Compound  Space group  Functional  Remark  Formation enthalpy [eV/atom]
Sn$_3$O  P312  DFT-PBEsol  -  -0.44
SrCa$_2$F$_6$  I4/mmm  r2SCAN+D3(BJ)  -  -4.27
MoAg  Pm$\bar{3}$m  DFT-r2SCAN  -  1.05
Ta2Cu  P4/mmm  revPBE  doubtful: it includes the strain energy of another functional's geometry  0.68
Sb$_2$Ge$_2$Se$_2$S$_3$  P3m1  PET-OMat-S (machine-learned potential)  doubtful: it includes the strain energy of another functional's geometry  -0.22
TaPtAl$_2$  I4/mmm  DFT-PBEsol  doubtful: it includes the strain energy of another functional's geometry  -0.30
Mg$_7$PbSe$_6$Te$_2$  Amm2  PET-OMat-S (machine-learned potential)  -  -1.03
AsTaO$_2$Se$_2$  Cmmm  DFT-r2SCAN  doubtful: it includes the strain energy of another functional's geometry  -1.08
La3Sn7  Cmmm  DFT-PBE  doubtful: it includes the strain energy of another functional's geometry  -0.60
WMoSiN  Pmm2  PET-MAD-S 1.6 (machine-learned potential)  -  -0.12
YScB$_4$N$_6$  Cm  DFT (LDA)  doubtful: it includes the strain energy of another functional's geometry  -1.49
YCoSn$_4$  Cmmm  DFT-PBE  -  -0.32